Compound & Symmetry & measured & Theory & G-modulus [GPa] & E [GPa] \\
\hline
NaNiPt2O6 & C2/m & - & r²SCAN & 37 & 94 \\
Na$_3$SrTa$_4$O$_{12}$ & Amm2 & - & r²SCAN & 100 & 245 \\
Rb$_4$SrI$_6$ & R$\bar{3}$c & - & r2SCAN+rVV10 & 7 & 17 \\
MgRh3B2 & P6/mmm & - & r²SCAN & 104 & 270 \\
Mn$_4$Co$_5$Ga & P4/mmm & - & r2SCAN+rVV10 & 116 & 291 \\
Ni4Sn3Si & P21/m & - & r²SCAN & 49 & 129 \\
Y3Bi2Te & Immm & - & r2SCAN+rVV10 & 38 & 94 \\
HgZnSe2 & R3m & - & r2SCAN+rVV10 & 19 & 51 \\
Al$_8$Te$_{12}$S$_3$ & C2/c & - & r2SCAN+rVV10 & 22 & 53 \\
Tb$_2$Co$_2$Ni$_{15}$ & R$\bar{3}$m & - & r²SCAN & 89 & 228 \\
CaCe$_2$P$_3$ & P$\bar{3}$m1 & - & r²SCAN & 44 & 110 \\
ErSF & P4/nmm & - & r2SCAN+rVV10 & 70 & 176 \\
SrSc$_4$Si$_5$O$_{17}$ & P2$_1$/m & - & r²SCAN & 68 & 174 \\
Bi$_3$Ga$_5$O$_{12}$ & Ia$\bar{3}$d & - & r²SCAN & 72 & 188 \\
Sr8Y3Cu8ScNb4O32 & P1 & - & r2SCAN+U & 59 & 154 \\
4H-Ag & P6$_3$/mmc & Ag (fcc, Fm-3m): shear modulus 30.3 GPa, Young's modulus 76 GPa & r2SCAN+rVV10 & 32 & 89 \\
Zr$_3$GaN & Cmcm & - & r²SCAN & 97 & 241 \\
Y11Rh4In9 & Cmmm & - & r²SCAN & 37 & 96 \\
Sc$_7$W$_{12}$ReO$_{48}$ & P1 & - & r²SCAN & 25 & 61 \\
IrW$_7$Se$_{16}$ & Amm2 & - & r2SCAN+rVV10 & 33 & 82 \\
Bi4GeSe4 & P-3m1 & - & r2SCAN+rVV10 & 20 & 52 \\
CsPt$_4$Ge$_4$ & I4/m & - & r²SCAN & 41 & 109 \\
Pd$_3$Bi & Pmma & - & r²SCAN & 30 & 85 \\
Sc$_4$Ti$_3$O$_{12}$ & P$\bar{1}$ & - & r²SCAN & 96 & 250 \\